Simulation summary

ordered Mg0.5Cd1.5Pd3Si [R3m] was studied in optB88-vdW (remark: doubtful: it includes the strain energy of another functional's geometry), where its mixing energy relative to Mg2Pd3Si and Cd2Pd3Si in the R-3m structure equals -5.800 meV/atom.